r²SCAN gives the (10-10) surface plane of AuCuSb2 in #164 (t_film = 14.9 Å) (remark: doubtful: it includes the strain energy of another functional's geometry) a surface energy of 0.4 J/m².